- AlAgZr<sub>2</sub> (P4/mmm, no. 123), under uniaxial strain of +0.5% in the [110] direction: DFT (PBEsol) (remark: doubtful: the average over energy may be far from the value at the Fermi level itself, and can even change the other way) density of states within about 0.2 eV of the Fermi level 0.790 states/eV per atom
- W<sub>6</sub>VTi (P4/mmm, no. 123): HISS+SOC (remark: doubtful: the average over energy may be far from the value at the Fermi level itself, and can even change the other way) density of states within about 0.2 eV of the Fermi level 0.505 states/eV per atom
- AlCoRuMn (F-43m, no. 216): mBEEF density of states within about 0.2 eV of the Fermi level 0.912 states/eV per atom, mean Fermi velocity 1.307 10⁵ m/s, spin polarisation near the Fermi level 88.30 %, largest spin moment on one atom 2.898 μB
- In<sub>2</sub>Au (Fm-3m, no. 225): MS1 density of states within about 0.2 eV of the Fermi level 0.326 states/eV per atom, mean Fermi velocity 11.97 10⁵ m/s
- InNiRhSc (F-43m, no. 216): BLYP density of states within about 0.2 eV of the Fermi level 0.813 states/eV per atom, mean Fermi velocity 4.018 10⁵ m/s
- ZrSi2-type HfGe<sub>2</sub>, under uniaxial strain of +2% in the [001] direction: optB86b-vdW density of states within about 0.2 eV of the Fermi level 0.277 states/eV per atom
- ZnPd<sub>3</sub>Li<sub>2</sub> (P4/mmm, no. 123): AM05 density of states within about 0.2 eV of the Fermi level 0.198 states/eV per atom
- Hf<sub>5</sub>BN<sub>4</sub> (I4/m, no. 87), under 6 GPa pressure: r2SCAN meta-GGA density of states within about 0.2 eV of the Fermi level 0.238 states/eV per atom
- CaAuSi2 (P63/mmc): DFT (PBEsol) density of states within about 0.2 eV of the Fermi level 0.315 states/eV per atom
- CdNi<sub>2</sub>Sr (R-3m, no. 166): r2SCAN meta-GGA density of states within about 0.2 eV of the Fermi level 0.575 states/eV per atom
- AuCu2Al (Pmmm): DFT-LDA density of states within about 0.2 eV of the Fermi level 0.318 states/eV per atom, mean Fermi velocity 9.266 10⁵ m/s
- ZnMgSrSi<sub>2</sub> (I-4m2, no. 119), with the lattice vectors of SrAgZnSi<sub>2</sub>: r2SCAN meta-GGA density of states within about 0.2 eV of the Fermi level 0.177 states/eV per atom, Drude plasma energy (mean over directions) 2.689 eV, Drude plasma energy (in the basal plane) 2.719 eV, Drude plasma energy (along c) 2.629 eV, resistivity times mean free path, ρλ (mean over directions) 42.27 10⁻¹⁶ Ω m², resistivity times mean free path, ρλ (in the basal plane) 41.93 10⁻¹⁶ Ω m²
- SrLaAgIn (F-43m): HSE06 hybrid DFT density of states within about 0.2 eV of the Fermi level 0.592 states/eV per atom, mean Fermi velocity 5.067 10⁵ m/s
- PtPd2Si2 (P4/mbm): HSE06 hybrid DFT density of states within about 0.2 eV of the Fermi level 0.124 states/eV per atom
- AgAuBaGe<sub>2</sub> (I-4m2, no. 119): DFT (PBEsol) density of states within about 0.2 eV of the Fermi level 0.356 states/eV per atom, shear modulus (Hill average) 35.08 GPa, Young's modulus (Hill average) 90.65 GPa, elastic constant C11 126.8 GPa, elastic constant C12 32.57 GPa, elastic constant C13 55.70 GPa
- Ir<sub>2</sub>CaSiGe (I4mm, no. 107): r2SCAN meta-GGA density of states within about 0.2 eV of the Fermi level 0.253 states/eV per atom, Drude plasma energy (mean over directions) 4.394 eV, Drude plasma energy (in the basal plane) 4.018 eV, Drude plasma energy (along c) 5.065 eV, resistivity times mean free path, ρλ (mean over directions) 18.54 10⁻¹⁶ Ω m², resistivity times mean free path, ρλ (in the basal plane) 21.34 10⁻¹⁶ Ω m²
- YZnSi (I41md): DFT-LDA density of states within about 0.2 eV of the Fermi level 0.427 states/eV per atom
- VTi<sub>2</sub>CN<sub>2</sub> (Cm, no. 8): DFT (PBEsol) density of states within about 0.2 eV of the Fermi level 0.791 states/eV per atom, spin polarisation near the Fermi level 1.93 %, shear modulus (Hill average) 146.9 GPa, Young's modulus (Hill average) 374.4 GPa, largest spin moment on one atom 0.054 μB, Drude plasma energy (mean over directions) 2.615 eV
- Al<sub>2</sub>Ga<sub>2</sub>N<sub>3</sub>P (P3m1, no. 156), with the lattice vectors of In<sub>2</sub>Al<sub>2</sub>N<sub>3</sub>P: DFT (PBEsol) density of states within about 0.2 eV of the Fermi level 0.110 states/eV per atom
- Al<sub>5</sub>Cu (Pmmm, no. 47), with the lattice vectors of AgAl<sub>5</sub>: DFT (PBEsol) density of states within about 0.2 eV of the Fermi level 0.373 states/eV per atom
- Y<sub>6</sub>O (P-31m, no. 162): WC density of states within about 0.2 eV of the Fermi level 1.473 states/eV per atom
- ZnSe (P6<sub>3</sub>/mmc, no. 194): rSCAN density of states within about 0.2 eV of the Fermi level 0.080 states/eV per atom, energy relative to the zinc blende structure 339.8 meV/atom
- Al<sub>2</sub>InZnSr (Imm2, no. 44), with the lattice vectors of SrZnInGa<sub>2</sub>: optB86b-vdW density of states within about 0.2 eV of the Fermi level 0.280 states/eV per atom
- Mo<sub>2</sub>NbTa<sub>3</sub> (P4/mmm, no. 123): HSE12s density of states within about 0.2 eV of the Fermi level 0.826 states/eV per atom
- Ti2ZnGe3 (Amm2), +1% biaxial strain in the (100) plane: HSE12s density of states within about 0.2 eV of the Fermi level 0.384 states/eV per atom, energy relative to the unstrained cell 2.115 meV/atom, mean in-plane stress, positive in tension 2.124 GPa
- AlCo<sub>2</sub>Si<sub>2</sub> (P-3m1, no. 164), ε<sub>biax</sub> = +1% in the (0001) plane: DFT-LDA density of states within about 0.2 eV of the Fermi level 0.296 states/eV per atom, energy relative to the unstrained cell 2.801 meV/atom, mean in-plane stress, positive in tension 3.812 GPa
- TiSnSeTe₃ (P3m1): rVV10 density of states within about 0.2 eV of the Fermi level 0.863 states/eV per atom
- CuLuGe (P6<sub>3</sub>/mmc, no. 194): HSE06 hybrid DFT density of states within about 0.2 eV of the Fermi level 0.174 states/eV per atom
- Al<sub>5</sub>ZrTaTi (P4/mmm, no. 123): WC density of states within about 0.2 eV of the Fermi level 0.398 states/eV per atom
- L12 HfPt3 (Pm-3m): rSCAN density of states within about 0.2 eV of the Fermi level 0.070 states/eV per atom
- Ni2AuIn (P4/mmm): rev-vdW-DF2 (remark: doubtful) density of states within about 0.2 eV of the Fermi level 0.338 states/eV per atom, mean Fermi velocity 3.490 10⁵ m/s
- Al<sub>6</sub>CuTi (Fm-3m, no. 225): r2SCAN meta-GGA density of states within about 0.2 eV of the Fermi level 0.324 states/eV per atom